formula & symmetry & method & κ$_{ph}$,a (300 K, r2SCAN BTE) [W/m-K] & lattice thermal conductivity along the b axis at room temperature (BTE, r2SCAN) [W/m-K] & lattice thermal conductivity along the c axis at room temperature (BTE, r2SCAN) [W/m-K] & phonon mean free path at 50% cumulative lattice thermal conductivity at room temperature (BTE, r2SCAN) [nm] & direction-averaged phonon thermal conductivity of the isotopically pure crystal at room temperature from the Boltzmann transport equation with r2SCAN [W/m-K] & τ$_{4ph}$⁻¹/τ$_{tot}$⁻¹ for heat-carrying modes (r2SCAN-BTE, T = 300 K) [%] & measured \\
\hline
ferroelectric LiNbO$_3$ & R3c, No. 161 & DFT-r2SCAN & 4.12 & 4.12 & 5.52 & 13.6 & 4.60 & 8.0 & thermal conductivity 4.5 W/(m K) (single crystal, in the basal plane, 300 K), thermal conductivity 4.4 W/(m K) (single crystal, along c, 300 K) \\
Al$_6$Sb$_4$Te$_3$ & Imm2, No. 44 & r²SCAN+rVV10 & 13.33 & 5.06 & 7.67 & 60.6 & 9.02 & 18.0 & - \\